Simulation summary

r2SCAN run on orthorhombic Ga1 In1 N2 (#26) finished: hole polaron mass = 1.2 m_e